4H-SiC [#186], Hf atom occupying a C lattice site (HfC), at the 2b Wyckoff position with 4 Si nearest neighbours, average distance 1.88 Å
functional: DD-RSH-CAM
distance from the Hf atom to its nearest neighbour, Si (charge 0): 2.33 Å
displacement of the Hf atom from the lattice site (charge 0): 1.07 Å
distance from the Hf atom to its nearest neighbour, C (charge -1): 2.32 Å
displacement of the Hf atom from the lattice site (charge -1): 1.34 Å